{"formula": "splitting of surface-bound HCOOH into surface-bound CHOH and O on the ruthenium (0001) surface already carrying 1.9 ethylcyclopentadienyl ligands per square nanometer", "case": "1.59 nm² of surface per periodic cell", "xc": "RPBE//rev-vdW-DF2", "remark": "the clean surface's cell may differ in width", "difference in gas-referenced transition-state energy between the covered and clean surfaces (covered − clean) [eV]": 0.59}
{"formula": "HCOOH(ad) → COOH(ad) + H(ad) on Cp/Mo(110) (Cp precoverage 2.3 × 10¹⁴ cm⁻²)", "case": "1.75 nm² of surface per periodic cell", "xc": "RPBE//rev-vdW-DF2", "remark": "the clean surface's cell may differ in width", "difference in gas-referenced transition-state energy between the covered and clean surfaces (covered − clean) [eV]": 0.24}
{"formula": "reaction Cu(iPr-amd)* → Cu(CH3CH(CH2)NC(CH3)NCH(CH3)CH3)* + H* on Al-terminated θ-CuAl2(001) precovered with 15.9 Al per nm²", "case": "1.83 nm² cell, iPr-amd: N,N'-diisopropylacetamidinate", "xc": "r2SCAN+rVV10//rev-vdW-DF2", "remark": "the same calculation in rev-vdW-DF2 missed its lab check on clean surfaces' barriers; the clean surface was searched harder than the layer", "difference in gas-referenced transition-state energy between the covered and clean surfaces (covered − clean) [eV]": -0.03}
{"formula": "surface reaction O2(ad) → 2 O(ad) on Ir(111) with coadsorbed acetylacetonate (acac) at 1.9 nm⁻²", "case": "1.61 nm² cell, acac: acetylacetonate", "xc": "rev-vdW-DF2", "remark": "this method missed its lab check on clean surfaces' barriers; the barrier may be too high, as the path starts above the reactants' lowest state; the clean surface's cell may differ in width", "difference in gas-referenced transition-state energy between the covered and clean surfaces (covered − clean) [eV]": -0.09}
{"formula": "surface reaction NH3* → NH2* + H* over Rh(111) in the presence of 1.9 adsorbed acac groups per nm²", "case": "1.57 nm² cell, acac: acetylacetonate", "xc": "optB88-vdW//rev-vdW-DF2", "remark": "the same calculation in rev-vdW-DF2 missed its lab check on clean surfaces' barriers; the clean surface's cell may differ in width", "difference in gas-referenced transition-state energy between the covered and clean surfaces (covered − clean) [eV]": -0.04}
{"formula": "the reaction MoF* → Mo* + F* on Si-terminated tetragonal MoSi2(112) precovered with 12.1 F per nm²", "case": "1.24 nm² cell", "xc": "rev-vdW-DF2", "remark": "this method missed its lab check on clean surfaces' barriers; the barrier may be too high, as the path starts above the reactants' lowest state; the surface itself rearranges; the layer rearranges into a higher form than its reference, and a lower one may exist; may include a further rebuilding of the surface", "difference in gas-referenced transition-state energy between the covered and clean surfaces (covered − clean) [eV]": 2.78}
{"formula": "reaction Ti(N(CH3)2)4* → Ti(CH3NCH2)(N(CH3)2)3* + H* on Si-terminated C54-TiSi2(111) precovered with 17.6 Ti per nm²", "case": "1.82 nm² of surface per periodic cell", "xc": "RPBE//rev-vdW-DF2", "remark": "the barrier may be too high, as the path starts above the reactants' lowest state; the program warned about an electronic state; the clean surface was searched harder than the layer; it binds differently on the clean surface", "difference in gas-referenced transition-state energy between the covered and clean surfaces (covered − clean) [eV]": -1.52}